Simulation summary

At the r2SCAN level, platinum substituting for rhodium (next to 1 P) in tetragonal Ni2Rh2AsP (space group P4mm, #99) (site fraction 1/8) shows a substitution energy of 0.87 eV.
According to r²SCAN+rVV10, rhodium substituting for iron in orthorhombic Al2Fe (space group Fddd, #70) (site fraction 1/16) (remark: doubtful) has a substitution energy of -3.67 eV.